DFT results

- monoclinic Na2CO3, ion: Na, by: vacancy: the learned potential PET-MAD (on structures that it relaxed and DFT didn't) vacancy-mediated Na migration barrier (MLIP) 0.51 eV, MLIP migration energy for three-dimensional vacancy-mediated Na diffusion 0.62 eV
- α-PtO2 (P-3m1, No. 164): r²SCAN+rVV10 energy barrier for interlayer sliding 5.23 meV/Å^2, interlayer slip barrier (harder-to-shear interface if there are two) 5.23 meV/Å^2
- YInF6 (R-3): DFT-HSE06 theoretical minimum direct band gap 8.28 eV
- ZnThPN (R-3m, No. 166): r²SCAN+rVV10 E_form -1.4 eV per atom
- BeHf (Pm-3m, No. 221): r²SCAN+rVV10 D_calc 10.39 g/cm3, cohesive energy 5.40 eV per atom, DOS at EF 0.234 per eV per atom
- strained NiO/MgO/MgO/Ag(100) system (ε = −2%): r²SCAN Φ 3.70 eV, energy of ordering 120 meV, work of separation W_sep 0.570 J m⁻²
- ScAlCO (P63mc): DFT-r2SCAN magnetization M 0.0 μB per atom
- ThDy2CaS6 (101) surface (P21/m, No. 11): DFT-r2SCAN E_surf 0.4 J m⁻²
- Si: the Si(001) surface with 2 N and 2 H added, structure 6a254e: PBEsol ΔE vs. initial structure 0.12 eV
- CdBiO2Br (Cmcm, No. 63): DFT-HSE06 theoretical minimum direct band gap 3.13 eV
- Nb2CH2 (0001) surface (P-3m1, No. 164): DFT-r2SCAN E_surf 1.0 J m⁻²
- Ca4AsCl5 (Immm, No. 71): r²SCAN+rVV10 atomic volume 26 Å³ per atom
- BiIO6 (P312, No. 149): DFT-HSE06 theoretical electronic band gap 2.6 eV
- LiMg6Zn2ScO10 (C2/m): DFT-r2SCAN E_form -2.7 eV per atom
- +0.5% strained Br–Si–NH–Si(O)–Br dimer structure: DFT-PBE strain and steric energy 1.04 eV per dimer, ionization potential 5.24 eV
- CuYTe2 (P63mc, No. 186): r²SCAN+rVV10 magnetization M 0.0 μB per atom